Computed values

Cu₁₆Mg₇PtSi₈Se₂₄S₈(001) surface [Cm] by r²SCAN (remark: may be polar) -> E_surf 0.46 J m-2
MnTiO₄ [Cmmm] by r²SCAN -> heat of formation -2.65 eV/atom